DFT results

When Al5P2As3 in I-4m2 (+2% biaxial strain in the (110) plane, other dimensions held) is calculated with PBE0, the calculated band gap is 2.72 eV. We ran hybrid DFT (HSE06) on Zn₄Se₃Te in P3m1 and found that its calculated band gap is 1.53 eV. When YScO3 in R3c is calculated with hybrid DFT (HSE06), the calculated band gap is 6.26 eV. Experimentally, YScO3 (amorphous) has a band gap of 6.0 eV (film). We ran DFT (PBEsol) on Ba₄Pd₄Te₃Se in Imm2 (under biaxial strain of +3% in the (010) plane, other dimensions fixed) and found that its calculated band gap is 0.00 eV. When Ni₂Pt in P-3m1 is calculated with hybrid DFT (HSE06), the calculated band gap is 0.00 eV. We ran DFT (r2SCAN) on Zn₂InAl₃O₈ in R-3m and found that its calculated band gap is 3.48 eV. We ran hybrid DFT (HSE06) on SrMgTi₂SnO₈ in Cm and found that its calculated band gap is 4.59 eV. When LaScRh in P4/nmm is calculated with WC, the calculated band gap is 0.00 eV.